compound  symmetry  case  theory  surface energy [J/m2]
hashemite (BaCrO4)  -  (100) face, terminated by BaO over O  r²SCAN  0.56
Al2 Mn1 Si1(0001)  P63/mmc, #194  terminated by Al over MnSi  r²SCAN  1.57
B1 Co6 Zr2(111)  Fm-3m, #225  terminated by ZrCo3 over B  r²SCAN  2.44
C5 Ca4 Ni3(100)  C2/m, #12  terminated by Ca over C  r²SCAN  1.06
beta-K2SO4-type Rb2CoCl4(001)  -  terminated by Rb over 2 Cl  r²SCAN+U+rVV10  0.18
Sr3Cu2Fe2O5S2  I4/mmm  (001) surface, ending in half a plane of Cu over S  r²SCAN  0.90
As2 O6 Sr1(10-12)  P63/mcm, #193  terminated by 2 O over As  r²SCAN  0.75
Au1 Eu1 Sb1(10-10)  P63/mmc, #194  terminated by Au (out of AuSb) over Sb (out of AuSb) and 2 Eu  r²SCAN+rVV10  1.04
As2 Se3(101)  Pnma, #62  terminated by Se over Se  r²SCAN+rVV10  0.22
Pt1 Sr1 Zn1(001)  Pnma, #62  terminated by Zn over Pt  r²SCAN  0.93
Al4 Ba1 S7(010)  Pmn21, #31  terminated by BaS3 over 2 Al  r²SCAN  0.61
Al1 Pt1 Sc1(100)  Pnma, #62  terminated by Sc over Al  r²SCAN  1.60
Ca1 Cu1 S3 Y1(011)  Cmcm, #63  terminated by Cu over S  r²SCAN  0.58
orthorhombic Fe3B  Pnma  (110) surface, ending in FeB over 2 Fe  r²SCAN  2.65
Cu1 S5 Sn2 Ti1(010)  Cmc21, #36  terminated by S over S and Cu  r²SCAN+rVV10  0.40
Ba6 F26 Mg7(123)  Immm, #71  terminated by half a plane of F over F, 2 F, F, half a plane of F and MgF5  r²SCAN  0.66